compound & space group & system & method & net spin on all the Al atoms [electrons] & net spin on all the N atoms [electrons] & net spin on all the Zn atoms [electrons] & net spin on all the Zr atoms [electrons] \\
\hline
wurtzite AlN & P63mc & Zn on Al's site next to Zr on Al's site, charge -1, spin 1/2, about Cs symmetry & HSE06 & 0.14 & 0.21 & 0.02 & 0.63 \\